DFT results

Si: the Si(001) surface with 1 F, 1 Si and 1 H added, structure 4b74e0 was studied in r²SCAN, where its energy from the start equals -0.92 eV.